First-principles data

Compound & Space group & Case & Functional & Remark & DOS within ~0.2 eV of E$_{F}$ [states/eV per atom] \\
\hline
tetragonal BaPtZn$_{3}$ & I4mm & (100) surface, 8.8 Å thin film & HSE06 & doubtful: the cells may differ in a second way, such as a distortion that only some of them made, so their differences needn't come from the stated change & 0.389 \\
tetragonal Ti$_{2}$FeIn & P4/mmm & (110) surface, 8.2 Å thin film & r2SCAN & - & 0.888 \\
RuB & - & film with its surfaces parallel to the (11-20) planes, approx. thickness 7 Å, Os instead of the outermost Ru & PBEsol & - & 0.616 \\
Sc3Ru2Cu & P4/mmm & (110) surface, 4.5 Å film & vdW-DF-C09 & - & 0.892 \\
orthorhombic ordered Ta$_{0.75}$Nb$_{0.25}$N & Imm2 & - & r2SCAN & - & 0.032 \\
TaAs2 & I4/mmm & (100) surface, 10.2 Å film & r2SCAN+SOC & - & 0.637 \\
tetragonal Ag$_{4}$Cu & P4/nmm & (100) surface, 4.3 Å thin film & HSE12 & - & 0.242 \\
monoclinic NbPd & C2/m & (100) surface, 18.1 Å thin film & PBEsol & - & 0.893 \\